gaseous AlO(OH)⁺, doublet, cation of: hydroxooxoaluminium by ωB97X-D3(BJ) -> shortest Al–O bond length (central atom to ligand) 1.588 angstrom, maximum centre-to-ligand Al–O distance 1.705 angstrom, O–Al–O angle 180 deg
dimerized Ge(100) (2×1) with a monolayer of H, one on each dimer atom, Cl atom (in ClMoO2; bonded to Mo) of the adsorbed product of the step Ge-H* + MoO2Cl2 → Ge-MoO2Cl* + HCl, adsorbed at an areal density of 0.78/nm² by HSE06 ΔSCF on r2SCAN+rVV10 geometries (remark: not checked against measurements; the product may have lower forms; less sure, as electrons probably drifted into a level that the hole pulls down) -> Cl 2p3/2 binding energy shift relative to Cl bonded to Mo in gas-phase MoO2Cl2 -2.75 eV